Computed values

Crystal; Case; Functional; Remark; Result
gas-phase formation of RuOClF3 and Al(CH3)2F from RuOF4 and Al(CH3)2Cl via ligand exchange; -; PW6B95-D3(BJ)//ωB97X-D3(BJ); not checked against measurements; reaction enthalpy at 298 K -66.5 kJ/mol
gas-phase protolysis Co(Me-amd)2 + HCl → Co(Me-amd)Cl + HMe-amd; HMe-amd: N,N'-dimethylacetamidine, Me-amd: N,N'-dimethylacetamidinate; ωB97M-V//ωB97X-D3(BJ); this method missed its lab check on transition metals' reaction enthalpies; "reaction enthalpy at 298 K -38.1 kJ/mol; Gibbs energy of reaction at 100 °C and 1 bar -57.1 kJ/mol; Gibbs energy of reaction at 200 °C and 1 bar -62.6 kJ/mol; Gibbs energy of reaction at 300 °C and 1 bar -68.2 kJ/mol; Gibbs energy of reaction at 400 °C and 1 bar -73.7 kJ/mol"